DFT results

1. Ti4Ru3Cu (Pmmm): DFT (PBEsol) incompressibility 208 GPa
2. Ti$_2$VPt (P4/mmm, No. 123): MACE-MPA-0 (machine-learned potential) incompressibility 147 GPa
3. BaSbAs (P21/m): DFT (PBEsol) incompressibility 25 GPa
4. La2Ag3Cu (Cm): DFT (PBEsol) incompressibility 70 GPa
5. InGa$_3$P$_3$Sb (Pm, No. 6): DFT (PBEsol) incompressibility 68 GPa
6. WAu$_6$Sn (P4/mmm, No. 123): DFT (PBEsol) incompressibility 156 GPa
7. CsCaScF6 (P-6): DFT-LDA incompressibility 97 GPa
8. Cr6AlGe (Pm-3): DFT (PBEsol) incompressibility 239 GPa
9. Au2PdZn (P4/mmm): DFT (PBEsol) incompressibility 168 GPa
10. Pt6SiGe3 (C2/m): DFT (PBEsol) incompressibility 200 GPa
11. Co$_2$AuSi$_2$ (P4/mbm, No. 127): MACE-MPA-0 (machine-learned potential) incompressibility 196 GPa
12. Nb$_4$Co (Fmmm, No. 69): PET-OMat-S (machine-learned potential) incompressibility 179 GPa
13. Rb$_6$Au$_2$IBr$_3$ (C2, No. 5): DFT (PBEsol) incompressibility 12 GPa
14. Ti$_4$TaCo$_3$ (P4/mmm, No. 123): DFT (PBEsol) incompressibility 185 GPa
15. Ce$_2$PdZnO$_6$ (R$\bar{3}$, No. 148): r2SCAN meta-GGA (remark: doubtful: the cell is unstable against strain in DFT) incompressibility 59 GPa
16. LaGa$_6$Zn (P4/mmm, No. 123): PET-MAD-S 1.6 (machine-learned potential) incompressibility 75 GPa